{"formula": "AlSe (aluminum selenide)", "sg": "P63/mmc", "xc": "HSE06+D3(BJ)", "remark": "doubtful: it includes the strain energy of another functional's geometry", "energy relative to the R3m phase [meV per atom]": 325.1}
{"formula": "MgTe (magnesium telluride)", "sg": "F-43m", "xc": "DFT (PBEsol)", "energy relative to the R3m phase [meV per atom]": 0.72}
{"formula": "cubic perovskite SnHfO3", "xc": "r2SCAN meta-GGA", "remark": "doubtful: two programs disagree under PBEsol", "energy relative to the R3m phase [meV per atom]": 167.6}
{"formula": "CuAu-ordered Ga0.5Al0.5N", "xc": "DFT-LDA", "energy relative to the R3m phase [meV per atom]": -5.89}
{"formula": "monoclinic InSe", "sg": "C2/m", "xc": "r2SCAN+D3(BJ)", "energy relative to the R3m phase [meV per atom]": 18.49}
{"formula": "AlTe (aluminum telluride)", "sg": "Fm-3m", "xc": "HSE06+D3(BJ)", "remark": "doubtful: it includes the strain energy of another functional's geometry", "energy relative to the R3m phase [meV per atom]": 129.1}
{"formula": "Ta2GaC", "sg": "R-3m", "xc": "HSE06 hybrid DFT", "remark": "doubtful: it includes the strain energy of another functional's geometry", "energy relative to the R3m phase [meV per atom]": 109.0}
{"formula": "CuAu-ordered Ga0.5Al0.5As", "xc": "HSE06 hybrid DFT", "remark": "doubtful: it includes the strain energy of another functional's geometry", "energy relative to the R3m phase [meV per atom]": 1.18}